First-principles data

1. Ag3Cu, (110) film, about 8 Å thick ({100} on the underlying cubic axes): N12 (remark: doubtful) average DOS within approximately ±0.2 eV of the Fermi level 0.354 states/eV per atom
2. RuRh2Ga3 in P4/mmm, (101) surface, 8.5 Å film: MS1 average DOS within approximately ±0.2 eV of the Fermi level 0.463 states/eV per atom
3. CrPd4 in I4/m, (110) surface, 8.6 Å film: DFT-HSE06 (remark: not the ground state) average DOS within approximately ±0.2 eV of the Fermi level 0.534 states/eV per atom, spin polarization ratio near the Fermi energy 61.08 %, maximum local spin moment 3.617 μB
4. CuKFCl2(100) in I4/mcm, 10.5 Å thick film: DFT-PBEsol average DOS within approximately ±0.2 eV of the Fermi level 0.226 states/eV per atom
5. Ag2Cu5 in I4/mmm, (100) surface, 5.5 Å film: BLYP average DOS within approximately ±0.2 eV of the Fermi level 0.298 states/eV per atom
6. AlMn3V2(101) in P4/mmm, 8.2 Å thick film: r²SCAN+rVV10 (remark: doubtful) average DOS within approximately ±0.2 eV of the Fermi level 0.668 states/eV per atom, spin polarization ratio near the Fermi energy -7.75 %, maximum local spin moment 4.005 μB
7. Co5Fe in Cmmm: DFT-PBEsol average DOS within approximately ±0.2 eV of the Fermi level 0.998 states/eV per atom, spin polarization ratio near the Fermi energy -63.81 %, maximum local spin moment 2.591 μB
8. Sn2ZnBa in Cmcm: r²SCAN+SOC average DOS within approximately ±0.2 eV of the Fermi level 0.274 states/eV per atom
9. ordered HfTa0.5Nb0.5Ge(100) in Immm, 7.6 Å thick film: DFT-HSE06 average DOS within approximately ±0.2 eV of the Fermi level 0.812 states/eV per atom
10. InNiSc2 in P4/mmm: DFT (LDA) average DOS within approximately ±0.2 eV of the Fermi level 0.699 states/eV per atom, average band velocity magnitude at E_F 3.894 10⁵ m/s
11. VTiO4(110) in I4_1md, 11.4 Å thick film: DFT (LDA) average DOS within approximately ±0.2 eV of the Fermi level 0.233 states/eV per atom, spin polarization ratio near the Fermi energy 91.53 %, maximum local spin moment 1.342 μB
12. ZnMn2Zr3 in P4/mmm: r²SCAN+SOC average DOS within approximately ±0.2 eV of the Fermi level 0.805 states/eV per atom